{"compound": "TiSi2 (Strukturbericht C54), (131) twin boundary, Sn on Ti site", "system": "boundary solute density of one atom per 0.73 nm², a, b and c assigned from shortest to longest axis", "method": "r2SCAN meta-GGA", "remark": "not checked against measurements", "solute segregation energy to the energetically preferred site from a substitutional site in bulk TiSi2 (negative if bound) [eV]": -0.48}
{"compound": "monoclinic zirconium(IV) oxide", "space_group": "P21/c, no. 14", "system": "Ca_{Zr}-C_{O}, C1-symmetric defect at the 3-fold O site, q = -2", "method": "HSE06 at r2SCAN's lattice", "bond length r(C–O) in the defect centre [angstrom]": 1.520}